First-principles data

With HSE06 on r2SCAN geometries, we obtain for an O atom (bonded to 3 In; 3.86 Å from the defect) at an O vacancy (charge +2; the missing O was bonded to 3 In; nearest metals In at 2.3 Å, In at 2.4 Å, In at 3.0 Å, Ga at 3.5 Å and In at 3.6 Å) in a-InGaZnO4 at a low density of 5.53 g/cm³ (remark: such values missed their lab check; a learned potential made the glass; includes a lasting rearrangement of the glass) a C_Q (e²qQ/h) of ¹⁷O of 4.90 MHz.